* potassium strontium zinc sulfide (K2SrZn2S4) (space group C2/m), Sb_S defect (3-fold site), 1 in 24: DFT-LDA (remark: doubtful: it includes the strain energy of another functional's geometry) substitution energy 3.34 eV
* Ba2PtGa intermetallic (space group R3m), neutral Vac_Ga defect, 28-atom cell: HSE06 hybrid DFT average DOS within approximately ±0.4 eV of the Fermi level 0.744 states/eV per atom